Simulation summary

Q: What does PET-OMat-S (machine-learned potential) give for the tungsten molybdenum carbide WMoC (space group P3m1) (uniaxially strained by -3% along [1-100])?
A: The volume is 12 A^3/atom.